Ba2ZrGeO6 (P4/mmm) by SevenNet-0 (machine-learned potential) => lowest zone-center optical phonon frequency (negative if imaginary) -240.5 1/cm